Simulation summary

With RPBE//r²SCAN+rVV10, we obtain for the reaction O-H* + Co(iPr-amd)2 → O-Co(iPr-amd)* + HiPr-amd (first ligand exchange; iPr-amd = N,N'-diisopropylacetamidinato) on hydroxylated α-Al2O3(0001), with 15.3 bridging OH per nm² (1.37 nm² cell) (remark: r2SCAN+rVV10 missed its lab check on barriers; crowded by its periodic images) an activation energy with respect to the adsorbed reactant of 1.17 eV, an apparent activation energy (TS relative to the separated reactants) of 3.10 eV and a reverse barrier from the adsorbed products of 0.50 eV.
With PBEsol ΔSCF on r²SCAN+rVV10 geometries, we obtain for a C atom (in C5H5O3Ru; bonded to H, 2 C and Ru; one of 3 alike) of the adsorbed product of the step O-Ru(C5H5)* + O3 → O-Ru(C5H5O3)* (earlier: RuCp2 binds at O-H and loses Cp as CpH) on α-cristobalite SiO₂(101) surface with 4.9 single silanol groups per nm² (coverage 0.61 per nm²) (remark: its lab check passed, but had no case like this; the product may have lower forms) a C 1s core ionization energy (relative to the vacuum level of the surface with no adsorbate, calibrated using one experimental peak) of 290.31 eV.
With LC-ωPBE-D3(BJ)/SMD//B3LYP-D4, we obtain for F⁻-assisted aqueous H₂O₂ oxidation of Si-H in the SiH₂(SiH₃)-H model cluster of silicon (3 further explicit waters, etchant at 1 mol/L, its parts already together, multistep oxidation) (remark: this method missed its lab check) a free energy of the pre-reaction complex with respect to the isolated reactants at 25 °C of 24.1 kJ mol⁻¹, a Gibbs free energy of the first transition state (Si-F bond formation) relative to the separated reactants at 25 °C of 58.5 kJ mol⁻¹, a relative Gibbs energy of the intermediate adduct (25 °C, separated reactants taken as zero) of 59.1 kJ mol⁻¹, a TS2 free energy relative to the sum of the isolated reactants (H-O forms as Si-H and O-O break with H transfer, T = 25 °C) of 148.1 kJ mol⁻¹ and a relative free energy of the product complex (PC) at 25 °C, with the sum of the isolated reactants set to zero of -392.8 kJ mol⁻¹.
With HSE06 on r²SCAN+rVV10 geometries, we obtain for antipolar orthorhombic (Pbca) ZrO2 with Sn on 6.25% of the cation sites (clamped to the polar phase's (001) plane at +2% biaxial strain, in its own lowest orientation, one quasi-random Zr30Sn2O64 cell) (remark: not checked against measurements) an energy relative to the polar orthorhombic Pca2_1 film of 5.2 meV per formula unit.